Simulation summary

compound  symmetry  system  method  result
Ti(NO₃)₄  P2₁/c  -  r2SCAN+rVV10  G 7 GPa; elastic modulus 19 GPa
Li₆PdH₈  Fm3̄m  -  r²SCAN  E_f -0.36 eV per atom
KLaHgTe₃  Pnma  temperature: 300  Boltzmann equation in PET-MAD, on a structure that the potential relaxed and DFT didn't  average phonon thermal conductivity at 300 K from Boltzmann transport with an ML potential 0.47 W m-1 K-1; lattice contribution to the thermal conductivity at 300 K, maximum over all directions (Boltzmann transport, machine-learnt potential) 0.75 W m-1 K-1; lowest directional lattice thermal conductivity at 300 K from the Boltzmann transport equation with a machine-learning interatomic potential 0.22 W m-1 K-1; κ_L anisotropy (max/min) at 300 K from the phonon BTE with an ML potential 3.37; orientation-averaged phonon thermal conductivity at 300 K excluding phonon-isotope scattering (BTE with MLIP force constants) 0.47 W m-1 K-1; mean frequency-normalised phonon linewidth at 300 K from MLIP-based Boltzmann transport 5.12 %
hexagonal Ni₃N  -  -  r²SCAN  magnetization M 0.00 μ_B/atom